Computed values

r²SCAN molecular dynamics gives the recoil ejection of Cu from the surface of clean Cu(111) (kick along the outward normal to the Cu atom, which has 9 Cu-Cu bonds to the surface and is outermost, 0.66 nm² cell at 0 K, one trajectory after a recoil of 5.187 eV) (remark: may be off, as the trajectory didn't conserve energy well) a rise of the Cu (at 132.1 fs) of 3.58 Å and a rise of the Cu (at 167.97 fs) of 4.07 Å.